PBE gives Fe2Pd3Pt3 (Pmmm, no. 47) a formation energy of -0.16 eV per atom. r²SCAN predicts that BLiRu (Fdd2, no. 43) has a formation energy of -0.27 eV per atom. PBE predicts that AlMnSi (P3112, no. 151) (non-spin-polarized) has a formation energy of -0.36 eV per atom. optB86b-vdW predicts that Br8CdSnTh (I-4, no. 82) has a formation energy of -1.20 eV per atom. r²SCAN gives CoGaOsTi (F-43m, no. 216) a formation energy of -0.47 eV per atom. r²SCAN gives F7Tl3Zn2 (R3m, no. 160) a formation energy of -2.19 eV per atom. r2SCAN+rVV10 predicts that Bi3Cs2Tl (P63/mmc, no. 194) has a formation energy of -0.41 eV per atom. PBE predicts that Ir2Lu (Fd-3m, no. 227) has a formation energy of -0.79 eV per atom. r²SCAN gives MnP2V (Pmc21, no. 26) a formation energy of -0.72 eV per atom. r²SCAN gives Mn6O9Y2 (C2/m, no. 12) a formation energy of -2.41 eV per atom. r2SCAN+rVV10 predicts that Y2CoBr2 (P21/m) has a formation energy of -1.18 eV per atom. HSE06 gives F8Pb2Th (P4/mmm, no. 123) a formation energy of -3.09 eV per atom. r²SCAN predicts that MnSi4V (P4/mmm, no. 123) (non-spin-polarized) has a formation energy of -0.29 eV per atom. PBE predicts that ordered Gd3Mg0.5Zn0.5Al (Cmm2, no. 35) has a formation energy of -0.23 eV per atom. r²SCAN predicts that Co7FeMn4Si4 (Pmm2, no. 25) has a formation energy of -0.44 eV per atom. PBE gives Mn2PtTi (F-43m, no. 216) a formation energy of -0.28 eV per atom. HSEsol gives Li2Mg3Te4 (P-3m1, no. 164) a formation energy of -1.04 eV per atom. r²SCAN gives AsRhSr2 (Cmcm, no. 63) a formation energy of -0.82 eV per atom. r2SCAN+rVV10 gives Ba2S2SnTe (Cm, no. 8) a formation energy of -1.67 eV per atom. PBEsol gives BaHPtSb (P3m1, no. 156) a formation energy of -0.74 eV per atom. r2SCAN+rVV10 predicts that GeLiNaS3 (P31, no. 144) has a formation energy of -0.97 eV per atom. r²SCAN gives AlLaNi3Zn (P2/m, no. 10) a formation energy of -0.41 eV per atom. r²SCAN predicts that NbReB (Cmcm) has a formation energy of -0.52 eV per atom. PBE gives BFeW (P-62m, no. 189) (non-spin-polarized) a formation energy of -0.36 eV per atom. r2SCAN+rVV10 predicts that K2La2S5Zn (P3m1, no. 156) has a formation energy of -1.89 eV per atom. r²SCAN predicts that K2PtSbAs (P21) has a formation energy of -0.57 eV per atom. r²SCAN gives AlCaO4Y (Cmc21, no. 36) a formation energy of -3.50 eV per atom. r²SCAN gives AlB2Be2 (I4/mmm, no. 139) a formation energy of -0.01 eV per atom. r2SCAN+U predicts that BeFe2O4 (Fd-3m, no. 227) has a formation energy of -1.92 eV per atom. r2SCAN+rVV10 predicts that Np3Te4 (I-43d, no. 220) has a formation energy of -1.35 eV per atom. r²SCAN gives FeNi8Y3 (R-3m, no. 166) a formation energy of -0.28 eV per atom. r²SCAN gives AuO6Ra2Y (Fm-3m, no. 225) a formation energy of -2.25 eV per atom.